formula & case & theory & remark & electron affinity [eV] \\
\hline
GeSb2Se4 & free-standing 2D crystal, -1% biaxial strain in its plane & rev-vdW-DF2 & doubtful & 5.56 \\
WSSe & free-standing 2D crystal & r2SCAN meta-GGA & doubtful & 4.18 \\
gallium selenide & free-standing 2D crystal, +1.6% biaxial strain in its plane & DFT (PBE) & - & 4.28 \\
Al4TeSe2S & free-standing 2D crystal, +4% uniaxial strain in its plane, at right angles to a shortest lattice vector & r2SCAN meta-GGA & doubtful & 3.83 \\
SnGeS2Se2 & free-standing 2D crystal & HSEsol & - & 5.60 \\
SnPtS4 & free-standing 2D crystal, +2% biaxial strain in its plane & DFT (PBEsol) & - & 5.01 \\
ScSbSeTe2 & free-standing 2D crystal, +0.5% uniaxial strain along a shortest lattice vector & RPBE & doubtful & 4.71 \\
WSeTe & free-standing 2D crystal, +2.25% uniaxial strain along a shortest lattice vector & rev-vdW-DF2 & doubtful & 4.17 \\
BiSbTe3 & sheet & DFT (PBE) & - & 4.46 \\
In2SeS & sheet, +3% biaxial strain in its plane & DFT (PBE) & doubtful & 5.11 \\
PtSSe & sheet & r2SCAN meta-GGA & doubtful & 4.14 \\
SnBi2Te4 & free-standing 2D crystal & HSE06@PBE & - & 4.11 \\